DFT results

formula  method  remark  result
hydrogen interstitial (H_i) in amorphous In-Ge oxide with In:Ge = 5:1  DFT (r2SCAN)  a learned potential made the glass; the activation energy is too high, to judge by measurements on In-Ga-Zn oxides  sample-to-sample σ of the long-range E_m referenced to the deepest site, q = +1 0.15 eV
O-vacancy defect in an a-In-Zn-O film composition of In:Zn = 1:3 (atomic)  HSE06 (relaxed in HSE06)  a learned potential made the glass; not checked against measurements  sample-to-sample σ of the long-range E_m referenced to the deepest site, q = +2 0.18 eV